First-principles data

Compound	Space group	Method	Result
NbVRh$_2$	P4/mmm, No. 123	r²SCAN	field gradient Vzz (Nb) -3.04 ×10²¹ V/m²; field gradient's asymmetry (Nb) 0.08; quadrupole coupling size (Nb) 23.5 MHz; highest NQR line (Nb) 3.92 MHz; field gradient Vzz (V) 1.78 ×10²¹ V/m²; field gradient's asymmetry (V) 0.23
Ti$_4$C	R-3m, No. 166	r²SCAN	field gradient Vzz (C) 0.30 ×10²¹ V/m²; field gradient's asymmetry (C) 0.09